Simulation summary

Lu3GaO6 (R3, #146) / r2SCAN (remark: doubtful) / hole mass (harmonic mean over directions): 2.485 m_e